At the sX-LDA level, LaCuP (P63/mmc) (remark: doubtful: the average over energy may be far from the value at the Fermi level itself, and can even change the other way) shows a density of states within about 0.2 eV of the Fermi level of 0.668 states/eV per atom.
At the MS1 level, intermetallic Y2ZnPt3 (No. 166) shows a formation energy of -1.10 eV per atom.
According to r2SCAN, Ag2MnSbS4 (No. 121) has a density of 4.503 g/cm³, a mean distance to the nearest neighbour of 2.442 Å, a lattice constant a of 5.697 Å, a lattice constant c of 11.83 Å and a mean distance from Ag to its 4 nearest neighbours of 2.542 Å.
At the PBEsol level, Rb2YBiTe4 (rubidium yttrium bismuth telluride) (No. 10) shows a bulk modulus of 29 GPa.
At the r2SCAN level, CdSnAsSb (R3m) (+4.5% uniaxial strain along [0001]) shows a volume of 32.7 Å³ per atom.
According to r2SCAN, CuSc2O (copper scandium oxide) (No. 160) has a density of 4.832 g/cm³, a mean distance to the nearest neighbour of 2.367 Å, a lattice constant a of 3.169 Å, a lattice constant c of 20.09 Å and a mean distance from the Cu site to its 12 nearest neighbours of 2.944 Å.
According to HSE06, lanthanum nitride (No. 217) (lattice fixed to that of LaO) has a calculated band gap of 1.07 eV.
At the WC level, LuFeNO (No. 123) shows a magnetic moment of 0.96 μB per atom.
According to PBEsol, Ga2Al5P7 (gallium aluminum phosphide) (No. 160) has a lowest optical phonon at the zone centre (negative if imaginary) of 49.47 cm⁻¹, a mean electronic relative permittivity of 8.932, a mean lattice thermal conductivity at 300 K of 42.81 W/(m K), a lattice thermal conductivity across the c axis at 300 K of 50.67 W/(m K), a lattice thermal conductivity along the c axis at 300 K of 27.08 W/(m K) and a mean lattice thermal conductivity at 300 K with a single isotope of each element of 43.62 W/(m K).
According to PBEsol, LaGd2Al3Te6 (lanthanum gadolinium aluminum telluride) (No. 1) has a magnetic moment of 1.17 μB per atom.
At the PBEsol level, Ca3Sc4O9 (R-3) shows a bulk modulus of 144 GPa.
According to PBEsol, Na2Mg2PAs (P4mm) has a shear modulus (Hill average) of 22.30 GPa, a Young's modulus (Hill average) of 55.79 GPa, an elastic constant C11 of 83.57 GPa, an elastic constant C12 of 6.52 GPa and an elastic constant C13 of 21.44 GPa.